{"formula": "monoclinic ordered Hf₀.₅Zr₀.₅O₂", "sg": "Pc, #7", "case": "complex formed by C on the O site and F on the O site, polar orthorhombic phase, alternating Hf and Zr (001) planes, charge state -3, at the O site coordinated by 2 Hf (2.12–2.24 Å) and 2 Zr (2.15–2.26 Å) and the O site coordinated by 2 Hf (2.04–2.13 Å) and 1 Zr (2.17 Å)", "xc": "r²SCAN", "Bader charge of Zr (one atom 4.0 Å from the defect's centre) [e]": 2.33, "Bader charge of O (one atom 4.0 Å from the defect's centre) [e]": -1.35, "Bader charge of O (one atom 4.1 Å from the defect's centre) [e]": -1.34, "Bader charge of O (one atom 4.2 Å from the defect's centre) [e]": -1.32, "Bader charge of O (one atom 4.3 Å from the defect's centre) [e]": -1.35, "Bader charge of Hf (one atom 5.1 Å from the defect's centre) [e]": 2.41}